Computed values

α-cristobalite SiO2(101) with 4.9 Q³ silanols/nm², O atom (in C9H17HfN2O3; bonded to O and C; accepting an H bond from O) of the adsorbed product of the step O-Hf(C5H5)(NMe2)2* + O3 → O-Hf(NMe2)2(C5H5O3)* (earlier: HfCp(NMe2)3 binds at O-H and loses NMe2 as HNMe2), coverage = 0.61/nm2 / r2SCAN ΔSCF on r2SCAN+rVV10 geometries (remark: its lab check passed, but had no case like this; the product may have lower forms) / initial-state part of the O 1s shift (relative to the substrate's own line): 1.86 eV
amorphous Al2O3 with 7.2 OH groups/nm², surface O atom (bonded to O and 2 Al; 2.3 Å below the adsorbate-free surface's top heavy atom) beside reacted F2 (split into 2 × F (on Al)), coverage = 0.90/nm2 / r2SCAN ΔSCF on r2SCAN+rVV10 geometries (remark: its lab check passed, but had no case like this; one small patch, and a learned potential made the glass; the surface is metastable, as it has a lower form; other products may be lower) / initial-state part of the O 1s shift (relative to the substrate's own line): 2.55 eV
OH-terminated m-ZrO2(-111) (4.5 bridging OH nm⁻²), O atom (bonded to Ru; accepting an H bond from O; one of 2 alike) of intact adsorbed RuO4, coverage = 0.75/nm2 / r2SCAN ΔSCF on r2SCAN+rVV10 geometries (remark: its lab check passed, but had no case like this; a bond of the surface opens) / initial-state part of the O 1s shift (relative to the substrate's own line): 2.18 eV
amorphous HfO2/amorphous SiO2 heterostructure, O atom (bonded to 3 Hf at 1.97 to 2.09 Å; 3.8 Å from the defect's centre; 3.2 Å into the amorphous HfO2 from the interface) at an O vacancy (charge +1; spin moment 1 μB; 5.5 Å into the amorphous HfO2 from the interface) in a stack / PBEsol ΔSCF on HSE06 geometries (remark: atoms' shifts narrowly missed their lab check; one small model of the interface) / initial-state part of the O 1s shift (relative to the same atom without the defect): 0.33 eV / final-state (screening) part of the O 1s shift (relative to the same atom without the defect): -0.07 eV
clean amorphous InGaZnO4 surface, O atom (bonded to Ru, and to Zn of the surface) of intact adsorbed RuO4, coverage = 0.86/nm2 / r2SCAN ΔSCF on r2SCAN+rVV10 geometries (remark: its lab check passed, but had no case like this; one small patch, and a learned potential made the glass) / initial-state part of the O 1s shift (relative to the substrate's own line): 2.09 eV
Si(100)-(2×1), with one Cl on each dimer atom, O atom (in Cl2MoO2; bonded to Mo, and to Si of the surface) of reacted MoO2Cl2 (turned into Cl3MoO2 (with Cl from the slab, on Si)), coverage 0.85 per nm² / r2SCAN ΔSCF on r2SCAN+rVV10 geometries (remark: not checked against measurements; other products may be lower) / initial-state part of the O 1s shift (relative to O bonded to Mo in gaseous MoO2Cl2): 0.15 eV
HfO2/SiO2 on Si(001), O atom (bonded to 2 Si at 1.63 to 1.64 Å with an angle of 158°; 2.6 Å from the defect's centre; 0.1 Å into the Si from the Si/SiO2 interface at the channel's upper face) at interstitial H (charge 0; spin moment 1 μB; 0.2 Å into the Si from the Si/SiO2 interface at the channel's upper face) in a stack / PBEsol ΔSCF on HSE06 geometries (remark: atoms' shifts narrowly missed their lab check; one small model of the interface; includes this model's interface dipole) / initial-state part of the O 1s shift (relative to the mean line inside the amorphous SiO2 on the channel's upper face without the defect): 0.11 eV / final-state (screening) part of the O 1s shift (relative to the mean line inside the amorphous SiO2 on the channel's upper face without the defect): -0.95 eV
amorphous HfO2 with 6.7 OH groups/nm², O atom (bonded to Mo; accepting an H bond from O) of intact adsorbed MoO2Cl2, coverage = 0.84/nm2 / r2SCAN ΔSCF on r2SCAN+rVV10 geometries (remark: its lab check passed, but had no case like this; one small patch, and a learned potential made the glass) / initial-state part of the O 1s shift (relative to the substrate's own line): 1.68 eV
Al2O3/SiO2 on a (001)-oriented silicon substrate, O atom (bonded to 2 Si at 1.63 to 1.65 Å with an angle of 150°; 1.7 Å from the defect's centre; 0.1 Å into the amorphous SiO2 from the Si/SiO2 interface at the channel's lower face) at a Si dangling bond (backed by two Si and one O) (charge 0; spin moment 1 μB; 0.5 Å into the Si from the Si/SiO2 interface at the channel's lower face) in a stack / PBEsol ΔSCF on HSE06 geometries (remark: atoms' shifts narrowly missed their lab check; one small model of the interface) / initial-state part of the O 1s shift (relative to the mean line inside the amorphous SiO2 on the channel's upper face without the defect): -0.08 eV / final-state (screening) part of the O 1s shift (relative to the mean line inside the amorphous SiO2 on the channel's upper face without the defect): -1.29 eV
amorphous Al2O3/amorphous InGaZnO4 heterostructure, O atom (bonded to 1 Ga at 1.88 Å, 1 Zn at 1.91 Å, 1 Cu at 2.09 Å and 1 In at 2.27 Å; bonded to the added Cu; 3.4 Å into the amorphous InGaZnO4 from the interface) at Cu on Ga's site with added H (charge 0; spin moment 1 μB; 1.6 Å into the amorphous InGaZnO4 from the interface) in a stack / PBEsol ΔSCF on HSE06 geometries (remark: atoms' shifts narrowly missed their lab check; one small model of the interface) / initial-state part of the O 1s shift (relative to the same atom without the defect): -0.32 eV / final-state (screening) part of the O 1s shift (relative to the same atom without the defect): -0.21 eV
hydroxylated (0001) surface of hexagonal La2O3 with 10.0 OH groups per nm², surface O atom (bonded to 5 La; 3.2 Å below the surface's top heavy atom; one of 4 alike) / r2SCAN ΔSCF on r2SCAN+rVV10 geometries (remark: its lab check passed, but had no case like this; one of several forms of this termination; the surface is metastable, as it has a lower form; the substrate's O line converged slowly) / initial-state part of the O 1s shift (relative to the substrate's own line): -0.18 eV
Si(001) with an overlayer of SiO2 (model 4), O atom (bonded to 2 Si at 1.63 to 1.64 Å with an angle of 138°; 3.2 Å from the defect's centre; 0.1 Å into the Si from the interface) at a Si dangling bond (backed by three Si, a centre of the Pb family) (charge 0; spin moment 1 μB; 1.3 Å into the Si from the interface) in a stack / PBEsol ΔSCF on HSE06 geometries (remark: atoms' shifts narrowly missed their lab check; one small model of the interface; includes this model's interface dipole) / initial-state part of the O 1s shift (relative to the mean line inside the amorphous SiO2 without the defect): 0.15 eV / final-state (screening) part of the O 1s shift (relative to the mean line inside the amorphous SiO2 without the defect): -1.32 eV
bare rutile SnO2(110), O atom (in ClMoO2; bonded to Mo) of the adsorbed product of the step MoO2Cl2 → MoO2Cl* + Cl*, coverage 0.78 per nm² / r2SCAN ΔSCF on r2SCAN+rVV10 geometries (remark: not checked against measurements; the product may have lower forms) / initial-state part of the O 1s shift (relative to O bonded to Mo in gaseous MoO2Cl2): 0.76 eV
amorphous Al2O3/amorphous InGaZn4O7 heterostructure, O atom (bonded to 2 Al at 1.78 to 1.81 Å and 1 Zn at 2.20 Å; 4.1 Å from the defect's centre; 0.6 Å into the amorphous Al2O3 from the interface) at an O vacancy with 2 N in place of 2 O beside it (charge +3; spin moment 1 μB; 1.3 Å into the amorphous Al2O3 from the interface) in a stack / PBEsol ΔSCF on HSE06 geometries (remark: atoms' shifts narrowly missed their lab check; one small model of the interface; includes a wider rearrangement of the stack; atoms move off their sites) / initial-state part of the O 1s shift (relative to the same atom without the defect): 1.34 eV / final-state (screening) part of the O 1s shift (relative to the same atom without the defect): 0.01 eV
dimerized (100) surface of Si0.5Ge0.5 with (2×1) periodicity and one hydrogen atom adsorbed on each dimer atom, O atom (in Cl2HMoO; bonded to Mo) of reacted MoO2Cl2 (split into Cl2HMoO (with H from the slab, on Ge) and O (on Si)), coverage = 0.82/nm2 / r2SCAN ΔSCF on r2SCAN+rVV10 geometries (remark: not checked against measurements; one random arrangement of the alloy; other products may be lower) / initial-state part of the O 1s shift (relative to O bonded to Mo in gaseous MoO2Cl2): 0.07 eV
a-Si3N4 surface at coverages of 4.3 nm⁻² for NH2 and 4.3 nm⁻² for NH, O atom (bonded to Ru; accepting 2 H bonds from N) of intact adsorbed RuO4, coverage = 0.86/nm2 / r2SCAN ΔSCF on r2SCAN+rVV10 geometries (remark: not checked against measurements; one small patch, and a learned potential made the glass; the surface is metastable, as it has a lower form; a bond of the surface opens) / initial-state part of the O 1s shift (relative to O bonded to Ru in gaseous RuO4): -2.61 eV
C (Fd-3m), Al on C's site next to O on C's site, charge +1, atom: O with 3 C at 1.62 Å and 1 Al at 1.75 Å, part of the defect / r2SCAN ΔSCF (remark: such values missed their lab check) / initial-state part of the O 1s shift (relative to interstitial O at charge 0): 5.40 eV
hydroxylated MgO(111) substrate with 13.1 × 10¹⁴ bridging OH groups/cm², O atom (in C2F3O2; bonded to C; accepting 2 H bonds from O) of the adsorbed product of the step OH* + CF3COOH → O2CCF3* + H2O, coverage = 1.09/nm2 / r2SCAN ΔSCF on r2SCAN+rVV10 geometries (remark: its lab check passed, but had no case like this; the product may have lower forms) / initial-state part of the O 1s shift (relative to the substrate's own line): 2.70 eV
bare Ge(100), with buckled dimers (p(2×2)), O atom (bonded to C, and to Ge of the surface) of intact adsorbed acetic acid, coverage 0.78 per nm² / r2SCAN ΔSCF on r2SCAN+rVV10 geometries (remark: not checked against measurements) / initial-state part of the O 1s shift (relative to O bonded to C in gaseous AcOH): 2.47 eV
sinoite (disilicon dinitride oxide), Bi_Si, charge +1, atom: O with 1 Si at 1.66 Å and 1 Bi at 1.99 Å, 2.0 Å from the defect / r2SCAN ΔSCF (remark: such values missed their lab check) / initial-state part of the O 1s shift (relative to the perfect crystal): 1.57 eV